We ran PBEsol on HSE06 geometries on the C$_{i}$–Al$_{Si}$ center in Si-I (charge 0, spin 1/2, about C2v symmetry, nucleus: Si with 4 Si at 2.36 to 2.37 Å, 4.95 Å from the atom with the most spin, mean of 4 alike) (remark: the isotropic part lacks core polarization) and found that its isotropic ²⁹Si hyperfine coupling a is -6.32 MHz and its axial ²⁹Si hyperfine coupling b (A∥ = a + 2b) is -0.43 MHz.